Simulation summary

tungsten (110) surface, bare before adsorption, with 1.2 × 10¹⁴ Cl atoms/cm² adsorbed, 0.85 nm² cell by r2SCAN+rVV10 (remark: from a provisional projection) -> initial-state average ICOHP of the back bonds to W left unbroken, for surface W that gains 1 added Cl neighbours -2.60 eV, mean ICOHP per intact W–W back bond in the modified surface, surface W carrying 1 added Cl -2.44 eV